Q: What does GW (G0W0 from PBE) give for zinc-blende SiGe (F-43m)?
A: The calculated band gap is 1.02 eV.
In the lab, Si0.5Ge0.5 (alloy, amorphous) shows an optical gap of 1.45 eV (film, hydrogenated a-Si,Ge:H, about 50 at.% Ge, glow discharge, Tauc plot).